crystal	symmetry	system	functional	remark	result
HfO4Zr	Pc	complex formed by an Al atom occupying a Hf lattice site and a La atom occupying a Hf lattice site (Al_{Hf}–La_{Hf}), polar orthorhombic phase, Hf and Zr in alternate (001) planes, charge -1, spin 1/2, about C1 symmetry, nucleus: La with 8 O at 2.21 to 2.95 Å, part of the defect, 2.6 Å from the atom with the most spin	PBEsol on HSE06 geometries	this charge is never the stable one; the isotropic part lacks core polarization	¹³⁹La Fermi contact hyperfine coupling 29.9 MHz; axial component T of the ¹³⁹La A-tensor (A∥ = a_iso + 2T) 18.0 MHz
hexagonal NTa	P-62m	B interstitial (B_{i}), another low-energy configuration, substitutional B on the N sublattice with the ejected N left off-lattice, B with 5 Ta and 1 N neighbors and 0.06 Å from the closest N site of the perfect crystal	r²SCAN	-	net Bader charge of boron -1.26 e; V_Bader(B) 10.4 Å3
Hf(NEtMe)4 adsorbed on hydroxylated monoclinic HfO2(-111), with 2.3 terminal OH, 2.3 bridging OH and 2.3 H2O per nm²	-	non-dissociative adsorption, θ = 0.76 nm⁻²	RPBE-D3//r2SCAN+rVV10	not checked against measurements; at best metastable, as a reacted form is lower in r2SCAN+rVV10; a bond of the surface opens	adsorption energy, negative when adsorption is favourable -1.13 eV
a-In-Zn-O (cation ratio In:Zn = 5:1)	-	Zn atom (neighbours O at 1.89, 1.98 and 2.02 Å; H at 1.69 Å; nearest metal In at 2.88 Å; 1.69 Å from the defect) at interstitial H (charge -1; as H on metal; nearest metals Zn at 1.7 Å, In at 2.0 Å, Zn at 2.5 Å, Zn at 3.2 Å and In at 3.3 Å)	HSE06 on r2SCAN geometries	such values missed their lab check; a learned potential made the glass; usually not the lowest form at this charge	⁶⁷Zn NQCC (C_Q) 14.8 MHz; EFG asymmetry parameter η 0.85
tetragonal Al3Ru2	I4/mmm	Sc atom occupying a Ru lattice site (Sc_{Ru}), chemical-potential range limited by precipitation of the pure elements or by vacancies forming spontaneously, without other compounds as competing phases	RPBE on r2SCAN geometries	not checked against measurements	heat of solution of bulk scandium at the Ru-rich limit 1.30 eV; heat of solution of bulk scandium at the Al-rich limit -0.38 eV
Y_i in amorphous HfO2	-	Fermi energy at midgap	DD-PBE0 on r2SCAN geometries	not checked against measurements; a learned potential made the glass	thermodynamically stable charge state 3 e
an As vacancy near the interface of Al2O3 on As-terminated In0.5Ga0.5As(001)	-	3.8 Å into the In0.5Ga0.5As from interface 1, the upper As-terminated (001) face of In0.5Ga0.5As against Al2O3, at a site bonded to 2 Ga + 2 In	r²SCAN	one site in one model; one charge is only metastable; includes a wider rearrangement of the stack; the same calculation in HSE06 missed its lab check	energy of the +3/+1 transition level relative to the valence-band edge of In0.5Ga0.5As -0.51 eV; energy of the +2/+1 transition level relative to the valence-band edge of In0.5Ga0.5As -0.92 eV; energy of the +1/0 transition level relative to the valence-band edge of In0.5Ga0.5As 0.34 eV
layered hexagonal (held flat) AlN with Ca on 16.7% of the cation sites and Zr on 16.7% of the cation sites	-	clamped to the wurtzite phase's (0001) plane at +1% biaxial strain, one quasi-random Al32Ca8Zr8N48 cell	PBEsol	not checked against measurements	lattice parameter a 3.343 angstrom; c-axis length 4.585 angstrom
AsGa	-	Ca atom occupying a Ga lattice site (Ca_{Ga}), charge -1, atom: As with 3 Ga at 2.40 Å and 1 Ca at 2.73 Å, 2.7 Å from the defect	r2SCAN ΔSCF	such values missed their lab check; one k-point can split like atoms by about 0.3 eV	ΔBE(As 3d) vs. defect-free bulk -0.87 eV; initial-state component of the arsenic 3d XPS chemical shift, referenced to the defect-free host -0.98 eV; final-state contribution to the As 3d core-level shift relative to the perfect crystal 0.11 eV
cubic AlRh	Pm-3m	solute La atoms, chemical-potential range limited by precipitation of the pure elements or by vacancies forming spontaneously, without other compounds as competing phases	RPBE on r2SCAN geometries	the same calculation in r2SCAN missed its lab check; this route is in doubt	Rh-rich equilibrium activation enthalpy of diffusion via V_Al, with its most stable site as the zero of energy 1.49 eV; activation energy for Al-vacancy-mediated diffusion at equilibrium under Al-rich conditions, referenced to the most stable site 3.08 eV
cubic C	Fd-3m	C interstitial at the interstitial-type Frank partial dislocation, Burgers vector 1/3⟨111⟩, line along ⟨110⟩, fault plane (111), core structure: 5/7 ring, with every atom fourfold, one defect per 10.1 Å of line	r²SCAN	-	lowest-energy site to core center distance (q = 0) 1.4 angstrom; Voronoi excess volume, before segregation, of its most favourable core site at charge 0 8.3 %
elementary step CH3CHCCHCCHCH* → CH3CCCHCCHCH* + H* at the Co/Si-terminated (110) surface of CoSi2	-	-	rev-vdW-DF2	not checked against measurements	reaction energy with each species adsorbed separately 0.84 eV
β-N4Si3	-	complex formed by antisite Si on the N sublattice and a Ti atom occupying a Si lattice site (Si_{N}–Ti_{Si}), charge 0, spin 1/2, on the N site with 3 Si at a mean 1.73 Å, about Cs symmetry, nucleus: Si with 4 N at 1.71 to 1.75 Å, 3.48 Å from the atom with the most spin, mean of 2 alike	HSE06	-	spin density integrated over the atom's Voronoi cell 0.003 electrons; PAW-sphere s spin population of the atom 0.001 electrons; site-projected net spin of p character (PAW sphere) 0.002 electrons
rhombohedral LaAlO3	R-3c	vacancy of Al, net spin 3 μB at charge +2 and 2 μB at charge +1	HISS	the same atoms are lower as another defect; the spin is unsure; such values missed their lab check	emission bandwidth at 0 K for electron capture by a center of charge +2 0.57 eV
bare Ir(111)	-	gain peak (mostly the bend of CH bonded to two C, Ir and Ru) in the infrared difference spectrum (after less before, reacting groups only, field normal to the surface, 20 cm-1 line width) of the step Ru(EtCp)2 → C14H17Ru* + H* (Ru(EtCp)2 dissociates at a C-H bond of an ethyl's CH3), 1.0 nm² cell	r2SCAN+rVV10	such values missed their lab check in r2SCAN+rVV10; the product may have lower forms	ω_harm 1165 cm^-1
subsurface interstitial N in stepped Mo(321)	-	10.8 N/nm² adlayer (6 per cell), weakest-bound atom placed in its most stable position 2.15 to 4.3 Å beneath the surface, all others adsorbed	rev-vdW-DF2	this method missed its lab check on pure metals; a whole plane shifted sideways, so it may depend on the slab's size	relative energy (on-surface nitrogen taken as zero) 1.19 eV
gas-phase ligand exchange SiH(N(CH3)2)3 + Al(CH3)3 → SiH(CH3)(N(CH3)2)2 + Al(N(CH3)2)(CH3)2	-	-	transition-state theory with Eckart tunneling on PBE0-D3(BJ)//ωB97X-D3(BJ)	not checked against measurements; a lower saddle may exist	log10 k_HPL at 100 °C (k in cm³/molecule/s) -20.9; log10 k_HPL at 200 °C (k in cm³/molecule/s) -20.0; log10 k_HPL at 300 °C (k in cm³/molecule/s) -19.3; log10 k_HPL at 400 °C (k in cm³/molecule/s) -18.8
(CH3)3CNH2 on ethylbenzene-modified Ru(0001) (1.3 ethylbenzene molecules nm⁻²)	-	1.59 nm² cell, PhEt: ethylbenzene	r2SCAN+rVV10//rev-vdW-DF2	the same calculation in rev-vdW-DF2 missed its lab check on clean surfaces; the clean surface's cell may differ in width	ΔΔE_ads vs. clean surface (positive = weaker binding) 0.28 eV
HfSiO4	I41/amd	Fe on Hf's site, net spin 7 μB at charge +1 and 6 μB at charge 0, in a metastable form at charge +1	HSE06	the spin is unsure	total mass-weighted distortion ΔQ (+1/0) 2.84 amu^½ Å; peak atomic displacement for the +1/0 charge-state pair 0.18 angstrom
model 3 of a 4H-SiC slab with SiO2-covered polar surfaces	-	Si atom (bonded to 1 H at 1.81 Å and 3 C at 1.84 to 1.86 Å; bonded to the added H; 5.9 Å into the 4H-SiC from the interface at the Si face (0001) of 4H-SiC) at interstitial H (charge +1; 4.5 Å into the 4H-SiC from the interface at the Si face (0001) of 4H-SiC) in a stack	PBEsol ΔSCF on HSE06 geometries	atoms' shifts narrowly missed their lab check; one small model of the interface; the frozen core made Si's shifts 12% too large in test molecules	ΔE_B(Si 2p) relative to the mean E_B inside the 4H-SiC without the defect 0.97 eV; Si 2p initial-state shift with respect to the average binding energy in the interior of the 4H-SiC without the defect 1.03 eV; screening contribution to the Si 2p binding-energy shift, referenced to the average peak position inside the 4H-SiC without the defect -0.06 eV
amorphous In-Ga-Zn-O (In:Ga:Zn = 4:1:1)	-	In atom (with a share of the trapped electrons; neighbours O at 2.06, 2.20, 2.25 and 2.38 Å; nearest metal In at 2.92 Å; 1.62 Å from the defect) at an O vacancy with one H 4.1 Å away (charge -1; as H on metal; the missing O was bonded to 3 In and 1 Ga; the metals nearest to the vacant site are In at 1.6 Å, In at 1.7 Å, In at 2.5 Å, In at 3.3 Å and In at 3.4 Å)	r²SCAN	such values missed their lab check, which had only other elements; a learned potential made the glass; it may ionize in a larger cell; metals trap two of the electrons, and in HSE06 such forms are almost never as stable as charge +1	¹¹⁵In quadrupolar coupling constant C_Q -265 MHz; EFG asymmetry parameter η 0.35
tetragonal SrTiO3	I4/mcm	Au on Ti's site, charge 0, spin 1/2, about C1 symmetry, nucleus: O with 1 Au at 1.98 Å, 1 Ti at 2.00 Å and 3 Sr at 2.59 to 2.84 Å, 1.98 Å from the atom with the most spin, mean of 2 alike	HSE06	this charge is never the stable one; some of the distortion may be the host's own	principal component of A(¹⁷O) with the smallest absolute value -7.43 MHz; intermediate-magnitude principal value of the ¹⁷O hyperfine tensor -7.48 MHz; oxygen-17 hyperfine interaction tensor eigenvalue farthest from zero -22.2 MHz; core contribution to the ¹⁷O Fermi contact term 3.51 MHz
S vacancy near the interface of an amorphous HfO2 layer on a MoS2 monolayer	-	1.5 Å into the monolayer MoS2 from interface 2, total charge 0, reaction: the S vacancy + H2 → 2 H on its cations	r2SCAN+rVV10	one path at one site in one model; not checked against measurements	IS energy referenced to the separated reactants, neutral site and gas-phase H2 -0.03 eV; final-state energy relative to the isolated neutral site and gas-phase H2 -0.27 eV
Ni(CO)4 adsorbed on Ni-terminated δ-Ni2Si(100) (axes b < a < c) precovered with 2.9 N(CH3)2 per nm²	-	1.05 nm² cell	RPBE//rev-vdW-DF2	the same calculation in rev-vdW-DF2 missed its lab check on clean surfaces; the layer rearranges into a higher form than its reference, and a lower one may exist; an adsorbed state may be short-lived; it may split as it lands	surface binding energy of the adsorbate, E_b (negative if bound) 0.16 eV; ΔΔE_ads vs. clean surface (positive = weaker binding) 1.15 eV